Calculated properties

* LaPo in Fm-3m: BEEF-vdW density of states within about 0.4 eV of the Fermi level 1.091 states/eV per atom
* V4SiSb2 in C2/c, Ge substituting for Si, 1 in 4: hybrid DFT (HSE06) density of states within about 0.4 eV of the Fermi level 0.561 states/eV per atom
* HfZrS3Te in P-3m1: MS0 density of states within about 0.4 eV of the Fermi level 0.265 states/eV per atom
* NbSn4S6Se4 in P3m1: HSE06+D3(BJ) density of states within about 0.4 eV of the Fermi level 0.136 states/eV per atom
* La2TiIr3Si4 in C222: DFT (r2SCAN) density of states within about 0.4 eV of the Fermi level 0.611 states/eV per atom
* anti-ThCr2Si2-type La2BiO2: r²SCAN+SOC density of states within about 0.4 eV of the Fermi level 0.169 states/eV per atom
* WTiV2O8 in Cmmm, substitutional Fe on the vanadium site, 1 out of 4: r²SCAN+rVV10 density of states within about 0.4 eV of the Fermi level 0.312 states/eV per atom, spin polarisation near the Fermi level 24.38 %, net spin moment of the cell 10.48 μB, largest spin moment on one atom 3.929 μB
* Zr3Cu4Si4 in C2/m, W substituting for Zr (12-fold site), 1 in 9: DFT (r2SCAN) density of states within about 0.4 eV of the Fermi level 0.402 states/eV per atom
* MoMnCo2 in P4/mmm: r²SCAN+rVV10 (remark: doubtful) density of states within about 0.4 eV of the Fermi level 0.709 states/eV per atom, spin polarisation near the Fermi level 1.38 %, largest spin moment on one atom 3.260 μB
* Zr4ZnInC2 in Amm2: DFT (r2SCAN) density of states within about 0.4 eV of the Fermi level 0.527 states/eV per atom
* La3RhAg2In3 in P31m, substitutional Zn on the In site, 1 out of 9: WC density of states within about 0.4 eV of the Fermi level 0.892 states/eV per atom
* WP2 in C2/m, substitutional Cl on the P site (8-fold site), 4.17% Cl-doped: DFT-PBEsol density of states within about 0.4 eV of the Fermi level 0.308 states/eV per atom